Calculated properties

DD-PBE0 on HSE06 geometries run on beta-Si3N4 [P63/m], Si on N's site next to a vacancy of N, charge -3, spin 1/2, on the N site with 3 Si at a mean 1.74 Å and the N site with 3 Si at a mean 1.74 Å, about C1 symmetry, nucleus: Si with 3 N at 1.75 to 1.80 Å and 1 Si at 2.18 Å, 5.21 Å from the atom with the most spin (remark: the isotropic part lacks core polarization) finished: isotropic HFCC of ²⁹Si = -48.3 MHz, anisotropic ²⁹Si hyperfine constant b (A∥ = a + 2b) = -2.90 MHz
HSE06 hybrid DFT run on diamond cubic Si, Ni at a substitutional site, charge -1, spin 1/2, about Cs symmetry, nucleus: Si with 4 Si at 2.36 to 2.39 Å, 3.86 Å from the atom with the most spin, mean of 2 alike (remark: not the lowest state that a search found; the ground state is unsure; the isotropic part lacks core polarization) finished: isotropic HFCC of ²⁹Si = 7.22 MHz, anisotropic ²⁹Si hyperfine constant b (A∥ = a + 2b) = 0.91 MHz